the Sr-Cd-Pt-Pb compound SrCd₂PtPb (space group I4mm) was studied in HSE06, where its mean density of states in a window of roughly ±0.2 eV centred on EF equals 0.487 states/eV per atom.
the Ni-In compound NiIn₂ (space group P4/mmm) was studied in r2SCAN, where its mean density of states in a window of roughly ±0.2 eV centred on EF equals 0.486 states/eV per atom, its avg. Fermi velocity vF equals 7.553 10⁵ m/s, its free-carrier plasma energy averaged over all directions equals 6.662 eV, its in-plane Drude plasma frequency equals 6.635 eV, its ħω_p,c equals 6.715 eV and its direction-averaged resistivity scaling figure of merit (ρ0λ) equals 9.687 10⁻¹⁶ Ω m².
Within r2SCAN, Zr2PdSb3 (space group P-4m2) (+3% biaxial strain in the (001) plane, other dimensions held) is found to have a mean density of states in a window of roughly ±0.2 eV centred on EF of 0.498 states/eV per atom, a total energy per atom referenced to zero strain of 28.61 meV atom⁻¹ and a mean biaxial stress (tension positive) of 6.325 GPa.
Ca2IrRhN2 (space group Pmmm) (on the lattice of Sr2IrRhN2) was studied in r2SCAN+SOC, where its mean density of states in a window of roughly ±0.2 eV centred on EF equals 0.338 states/eV per atom.
the Ta-Al compound Ta₂Al₃ (space group P4/m) was studied in r2SCAN-L, where its mean density of states in a window of roughly ±0.2 eV centred on EF equals 0.433 states/eV per atom.
the Sr-Zn compound Sr₄Zn (space group Pm3̄m) was studied in MS2 (remark: doubtful), where its mean density of states in a window of roughly ±0.2 eV centred on EF equals 1.599 states/eV per atom.
Within r2SCAN+SOC, TaRu3 (space group I4/mmm) (on the lattice of WRu3) is found to have a mean density of states in a window of roughly ±0.2 eV centred on EF of 0.949 states/eV per atom and an avg. Fermi velocity vF of 4.736 10⁵ m/s.
Mo₂GaC MAX phase (+2% uniaxial strain along [1-100]) was studied in PBEsol, where its mean density of states in a window of roughly ±0.2 eV centred on EF equals 0.570 states/eV per atom, its total energy per atom referenced to zero strain equals 3.499 meV atom⁻¹ and its uniaxial normal stress (compression negative) equals 4.272 GPa.
the Au-In-Sn compound Au₄InSn₃ (space group Pmm2) (on the lattice of Au4AgSn3) was studied in WC, where its mean density of states in a window of roughly ±0.2 eV centred on EF equals 0.324 states/eV per atom.
Within WC, the tin germanide SnGe (space group P3̄m1) (at 2 GPa) is found to have a mean density of states in a window of roughly ±0.2 eV centred on EF of 0.238 states/eV per atom and an avg. Fermi velocity vF of 4.759 10⁵ m/s.
tantalum tetraboride (space group P6₃/mmc) was studied in SCAN, where its mean density of states in a window of roughly ±0.2 eV centred on EF equals 0.237 states/eV per atom.
Within WC+SOC, the Nb-Ru compound Nb₃Ru (space group Pm3̄n) is found to have a mean density of states in a window of roughly ±0.2 eV centred on EF of 0.737 states/eV per atom.